Computed values

Ge₅Si₇ in Cm
functional: PBEsol
remark: doubtful: the gap is so narrow that the bands may be inverted
effective mass of electrons: 0.28 m₀

TiSiO4 in P2/c
functional: rVV10
remark: doubtful
effective mass of electrons: 2.17 m₀

InGa₂AlS₆ in Cm
functional: PBEsol+D3(BJ)
effective mass of electrons: 0.18 m₀

high quartz (silica)
functional: r2SCAN
effective mass of electrons: 0.52 m₀
expt.: SiO2 (amorphous): electron mass 0.5 m_e (film, tunnelling effective mass, thermally grown thin oxide, Fowler-Nordheim tunnelling)

KCuH₂O₂ in C2, under 10 GPa
functional: PW91
effective mass of electrons: 0.70 m₀

GaB₂N₂P in Amm2
functional: r2SCAN+rVV10
effective mass of electrons: 0.39 m₀

AgAu₃O₂ in R3̄m
functional: PBEsol
effective mass of electrons: 0.73 m₀

KSnF₃ (potassium trifluorostannate(II)) in Pm3̄m
functional: PBEsol
remark: doubtful
effective mass of electrons: 0.39 m₀